At the PBEsol ΔSCF on r2SCAN+rVV10 geometries level, a surface Ta atom (bonded to H and 10 Ta; level with the adsorbate-free surface's top heavy atom; one of 2 alike) beside the adsorbed product of the step NH2* → NH* + H* (earlier: NH2 is adsorbed alone) on bare Ta(110) surface (surface coverage 0.81 nm⁻²) (remark: the product may have lower forms) shows a core-level Ta 4f7/2 binding energy (from the Fermi level, calibrated to one measured line) of 21.91 eV and a core-level Ta 4f7/2 binding-energy shift (relative to the substrate's own line) of 0.34 eV.